Simulation summary

Q: What does PBEsol on r²SCAN+rVV10 geometries give for perovskite BaTiO₃ with 6 Ba replaced by Sr and 6 Ti by Hf in a supercell of 8 formula units (one quasi-random cell, stress-free, space group Cc, pseudocubic axes a ≤ b ≤ c) (remark: not checked against measurements)?
A: The average oxygen Born charge along a is -2.87 e, the bb component of the Born effective charge tensor averaged over O sites is -2.87 e and the mean cc component of the Born effective charge tensor of O is -2.77 e.

Q: What does PBEsol on r²SCAN+rVV10 geometries give for a rock-salt CaO supercell with 1 of its 16 Ca atoms replaced by Ba (stress-free, space group Im-3m, pseudocubic axes a ≤ b ≤ c) (remark: not checked against measurements)?
A: The average oxygen Born charge along a is -2.39 e, the bb component of the Born effective charge tensor averaged over O sites is -2.39 e and the mean cc component of the Born effective charge tensor of O is -2.39 e.

Q: What does PBEsol on r²SCAN+rVV10 geometries give for a rutile-type TiO₂–SnO₂ superlattice with (101) interfaces (1 and 3 cation planes in turn, stress-free, space group Pc, the ideal rutile cell's axes) (remark: not checked against measurements)?
A: The average oxygen Born charge along a is -2.26 e, the bb component of the Born effective charge tensor averaged over O sites is -2.30 e and the mean cc component of the Born effective charge tensor of O is -2.54 e.

Task: estimate the PBEsol on r²SCAN+rVV10 geometries result for perovskite CaTiO₃ with 1 Ca replaced by Ba and 1 Ti by Hf in a supercell of 8 formula units (one quasi-random cell, stress-free, space group P1, pseudocubic axes a ≤ b ≤ c) (remark: not checked against measurements).
Answer: average oxygen Born charge along a -3.02 e, bb component of the Born effective charge tensor averaged over O sites -2.88 e and mean cc component of the Born effective charge tensor of O -2.80 e

Task: estimate the PBEsol on r²SCAN+rVV10 geometries result for a rutile-type TiO₂–ZrO₂ superlattice with (101) interfaces (2 and 2 cation planes in turn, stress-free, space group P21/c, the ideal rutile cell's axes) (remark: not checked against measurements).
Answer: average oxygen Born charge along a -2.81 e, bb component of the Born effective charge tensor averaged over O sites -2.95 e and mean cc component of the Born effective charge tensor of O -3.40 e